r²SCAN gives SrO₂·8H₂O(100) surface [P2/c, No. 13] (remark: may be polar) a surface energy of 0.3 J/m².
r²SCAN gives Co₄Pt₂₀BP₃ [P4/mmm, No. 123] a volume of 15 Å³/atom.